Task: estimate the harmonic transition-state theory on RPBE//rev-vdW-DF2 result for the dissociation step Mo(HCl)(NH₂)Cl₄(ad) → Mo(NH₂)Cl₄(ad) + HCl(ad) on β-Mo₂N(001) with mixed Mo/N termination.
Answer: log10 of the forward rate constant in s⁻¹ at 200 °C 12.7, log10 of the forward rate constant in s⁻¹ at 300 °C 12.7, log10 of the forward rate constant in s⁻¹ at 400 °C 12.7 and log10 of the reverse rate coefficient in s⁻¹ per surface site at 300 °C, for unit coverages of the reacting species -3.6

Q: What does RPBE//rev-vdW-DF2 give for atomic O coadsorbed with 4.9 preadsorbed C₂H₅ per nm² on Ru(0001) (1.02 nm² cell) (remark: the same calculation in rev-vdW-DF2 missed its lab check on clean surfaces; the layer has a lower arrangement that the search missed; the search may have missed a lower arrangement of the layer)?
A: The ΔEf [H₂O(g)/H₂(g) reference] is -0.12 eV and the ΔΔE_ads vs. clean surface (positive = weaker binding) is 0.06 eV.

Task: estimate the LAK with a full core hole on r2SCAN geometries result for an O atom (neighbours Zn at 1.86 Å (which has 4 O), Zn at 1.88 Å (4 O), Zn at 1.91 Å (4 O)) in amorphous Ga-Zn oxide (Ga:Zn = 1:2) (defect-free, quenched sample 5, 1 eV broadening, energy scale calibrated to ZnO's measured peak) (remark: not checked against measurements; a learned potential made the glass).
Answer: peak absorption cross section at the oxygen K edge (1st peak out of 5) 0.94 Mb, σ_peak (O K-edge, 2nd of 5 peaks) 0.91 Mb, O K-edge XANES intensity at the top of peak 3 of 5 (as a cross section) 0.56 Mb, absolute height of the 4th of 5 oxygen K-edge XAS peaks 0.42 Mb and absolute height of the 5th of 5 oxygen K-edge XAS peaks 0.45 Mb

Task: estimate the RPBE result for an adsorbed W monomer on Ta(110) with a quarter monolayer of W alloyed into the top layer (remark: not checked against measurements; the added element's arrangement is assumed).
Answer: lowest hopping diffusion barrier 1.387 eV